Calculated properties

TaVP in Pnma, no. 62 was studied in r2SCAN, where its solar absorption efficiency of a flat surface equals 39 %, its plasmonic FOM (−Re ε/Im ε) at 450 nm equals 0.00, its R at 450 nm equals 51 % and its reflectivity difference ΔR between polarisations at λ = 450 nm equals 6 points.

Within r2SCAN+rVV10, BaIn₂Se in P4/mmm, no. 123 is found to have a solar absorption efficiency of a flat surface of 33 %, a plasmonic FOM (−Re ε/Im ε) at 633 nm of 0.97, a R at 633 nm of 71 %, a visible light transmittance of a film 10 nm thick of 49 % and a reflectivity difference ΔR between polarisations at λ = 633 nm of 28 points.

MgCu4In in F-43m was studied in r2SCAN, where its solar absorption efficiency of a flat surface equals 30 %, its plasmonic FOM (−Re ε/Im ε) at 633 nm equals 0.05, its R at 633 nm equals 61 %, its visible light transmittance of a film 10 nm thick equals 18 %, its reflectivity difference ΔR between polarisations at λ = 633 nm equals 0 points and its middle principal plasma frequency normalised by the highest equals 1.

PtInSn in F4̄3m, no. 216 was studied in r2SCAN, where its solar absorption efficiency of a flat surface equals 35 %, its plasmonic FOM (−Re ε/Im ε) at 633 nm equals 0.09, its R at 633 nm equals 48 %, its visible light transmittance of a film 10 nm thick equals 27 %, its reflectivity difference ΔR between polarisations at λ = 633 nm equals 0 points and its middle principal plasma frequency normalised by the highest equals 1.

NbMo₂Ga in P4₂/mmc, no. 131 was studied in r2SCAN, where its solar absorption efficiency of a flat surface equals 38 %, its plasmonic FOM (−Re ε/Im ε) at 633 nm equals 0.00, its R at 633 nm equals 56 %, its visible light transmittance of a film 10 nm thick equals 16 %, its reflectivity difference ΔR between polarisations at λ = 633 nm equals 1 points and its imaginary part of the interband dielectric function averaged over 800–2500 nm equals 59.5.

Within r2SCAN+rVV10, LuGaH in Cmcm, no. 63 is found to have a solar absorption efficiency of a flat surface of 46 %, a plasmonic FOM (−Re ε/Im ε) at 633 nm of 0.01, a R at 633 nm of 52 %, a visible light transmittance of a film 10 nm thick of 35 % and a reflectivity difference ΔR between polarisations at λ = 633 nm of 11 points.

Within r2SCAN, CaTl2Pb in P3121 is found to have a solar absorption efficiency of a flat surface of 17 %, a plasmonic FOM (−Re ε/Im ε) at 532 nm of 1.87, a R at 532 nm of 80 %, a visible light transmittance of a film 10 nm thick of 29 %, a reflectivity difference ΔR between polarisations at λ = 532 nm of 1 points and a middle principal plasma frequency normalised by the highest of 0.90.

Within r2SCAN, Sc2Zr2OsPt3 in Pn-3m is found to have a solar absorption efficiency of a flat surface of 40 %, a plasmonic FOM (−Re ε/Im ε) at 633 nm of 0.10, a R at 633 nm of 49 %, a visible light transmittance of a film 10 nm thick of 36 %, a reflectivity difference ΔR between polarisations at λ = 633 nm of 0 points and a middle principal plasma frequency normalised by the highest of 1.

Within r2SCAN+rVV10, anti-rutile Ti₂N is found to have a solar absorption efficiency of a flat surface of 47 %, a plasmonic FOM (−Re ε/Im ε) at 633 nm of 0.00 and a R at 633 nm of 49 %.

Within r2SCAN+rVV10, YSbTe in P4/nmm, no. 129 is found to have a solar absorption efficiency of a flat surface of 51 % and a plasmonic FOM (−Re ε/Im ε) at 800 nm of 0.30.

ZrTiN₂ in R3̄m, no. 166 was studied in r2SCAN, where its solar absorption efficiency of a flat surface equals 20 %, its plasmonic FOM (−Re ε/Im ε) at 633 nm equals 3.84, its R at 633 nm equals 87 %, its visible light transmittance of a film 10 nm thick equals 67 %, its reflectivity difference ΔR between polarisations at λ = 633 nm equals 2 points and its middle principal plasma frequency normalised by the highest equals 0.97.

Mg2Pt3ZnSn3 in I-4m2 was studied in r2SCAN+rVV10, where its solar absorption efficiency of a flat surface equals 23 %.

Within r2SCAN+rVV10, LiIn3Bi in I4mm is found to have a solar absorption efficiency of a flat surface of 18 %, a plasmonic FOM (−Re ε/Im ε) at 532 nm of 1.59, a R at 532 nm of 83 %, a visible light transmittance of a film 10 nm thick of 13 %, a reflectivity difference ΔR between polarisations at λ = 532 nm of 6 points and a middle principal plasma frequency normalised by the highest of 1.

ScPtSi in Pnma was studied in r2SCAN, where its solar absorption efficiency of a flat surface equals 48 %, its plasmonic FOM (−Re ε/Im ε) at 633 nm equals 0.00, its R at 633 nm equals 48 % and its visible light transmittance of a film 10 nm thick equals 34 %.

Within r2SCAN+rVV10, LiBa₂Bi₃ in I4mm, no. 107 is found to have a solar absorption efficiency of a flat surface of 46 %, a plasmonic FOM (−Re ε/Im ε) at 1064 nm of 3.67, a R at 1064 nm of 71 %, a visible light transmittance of a film 10 nm thick of 64 % and a reflectivity difference ΔR between polarisations at λ = 1064 nm of 65 points.

Within r2SCAN, atokite (Pd₃Sn) is found to have a solar absorption efficiency of a flat surface of 34 %, a plasmonic FOM (−Re ε/Im ε) at 633 nm of 0.37, a R at 633 nm of 70 % and a visible light transmittance of a film 10 nm thick of 16 %.

Within r2SCAN+rVV10, PbNb₂CCl₂ in P3̄m1, no. 164 is found to have a solar absorption efficiency of a flat surface of 38 %, a plasmonic FOM (−Re ε/Im ε) at 633 nm of 0.17 and a R at 633 nm of 48 %.

Within r2SCAN, CaMgAg in Pnma, no. 62 is found to have a solar absorption efficiency of a flat surface of 21 %, a plasmonic FOM (−Re ε/Im ε) at 350 nm of 1.56, a R at 350 nm of 64 %, a visible light transmittance of a film 10 nm thick of 40 % and a reflectivity difference ΔR between polarisations at λ = 350 nm of 8 points.

Ba₃MoN₃ in P6₃/m, no. 176 (wavelength: 633, thickness: 10) was studied in r2SCAN+rVV10, where its solar absorption efficiency of a flat surface equals 75 %, its visible light transmittance of a film 10 nm thick equals 60 %, its energy width of the hyperbolic regime equals 0.28 eV and its reflectivity difference ΔR between polarisations at λ = 633 nm equals 2 points.

Hf4CN3 in R-3m was studied in r2SCAN, where its solar absorption efficiency of a flat surface equals 20 %, its plasmonic FOM (−Re ε/Im ε) at 800 nm equals 5.91, its R at 800 nm equals 94 %, its visible light transmittance of a film 10 nm thick equals 72 %, its reflectivity difference ΔR between polarisations at λ = 800 nm equals 4 points and its middle principal plasma frequency normalised by the highest equals 1.

MgAuIn in P42/mmc was studied in r2SCAN, where its solar absorption efficiency of a flat surface equals 22 %, its plasmonic FOM (−Re ε/Im ε) at 633 nm equals 1.11, its R at 633 nm equals 73 %, its visible light transmittance of a film 10 nm thick equals 30 % and its reflectivity difference ΔR between polarisations at λ = 633 nm equals 4 points.

Within r2SCAN+rVV10, CsCl-type PdBe is found to have a solar absorption efficiency of a flat surface of 32 %, a plasmonic FOM (−Re ε/Im ε) at 532 nm of 0.35, a R at 532 nm of 50 %, a visible light transmittance of a film 10 nm thick of 40 %, a reflectivity difference ΔR between polarisations at λ = 532 nm of 0 points and a middle principal plasma frequency normalised by the highest of 1.

Within r2SCAN, LiMgHgIn in F-43m is found to have a solar absorption efficiency of a flat surface of 31 %, a plasmonic FOM (−Re ε/Im ε) at 250 nm of 3.48, a R at 250 nm of 82 %, a visible light transmittance of a film 10 nm thick of 7 %, a reflectivity difference ΔR between polarisations at λ = 250 nm of 0 points and a middle principal plasma frequency normalised by the highest of 1.

Within r2SCAN, Pd₄ZnAl₃ in R3̄m, no. 166 is found to have a solar absorption efficiency of a flat surface of 22 %, a plasmonic FOM (−Re ε/Im ε) at 633 nm of 4.28, a R at 633 nm of 87 %, a visible light transmittance of a film 10 nm thick of 68 % and a reflectivity difference ΔR between polarisations at λ = 633 nm of 1 points.